First-principles data

rev-vdW-DF2 gives the band of the bend of OH bonded to In and Si (one mode per cell) at the reacting site after the step O-H* + InMe3 → O-InMe2* + CH4 on α-cristobalite SiO2(101) with 4.9 single silanols per nm² (1.6 nm² cell) (remark: not checked against measurements; the product may have lower forms) an infrared intensity per cell for polarization perpendicular to the surface of 55 km/mol.

r2SCAN meta-GGA gives Mg on Zn's site near the interface of amorphous Al2O3 on amorphous InGaZn4O7 (2.4 Å into the amorphous InGaZn4O7 from interface 1) (remark: one site in one model; shallow levels aren't counted) a Fermi-level-independent charge state in the band gap of amorphous InGaZn₄O₇ of 0.00 e.